Calculated properties

Q: What does r²SCAN give for Sc2ZrCo3 (P4/mmm, tetragonal)?
A: The DOS near E_F (about ±0.4 eV) is 0.405 states/eV per atom, the spin polarisation of the electronic states near the Fermi level is 36.29 %, the arithmetic mean of the Voigt and Reuss shear moduli is 67.68 GPa, the Young's modulus E in the Hill approximation is 169.1 GPa, the elastic stiffness constant C11 is 213.8 GPa and the elastic stiffness constant C12 is 65.96 GPa.

Q: What does B3PW91 give for neutral interstitial Sc (Sc_i) in Sc2Ga2GeO8 (C2/m, monoclinic) (26-atom cell)?
A: The calculated maximum gap around the Fermi energy is 1.699 eV, the calculated ε(lowest unoccupied) − ε(highest occupied) is 1.444 eV, the total spin magnetic moment of the cell is 1 Bohr magnetons and the largest atomic spin magnetic moment is 0.278 Bohr magnetons.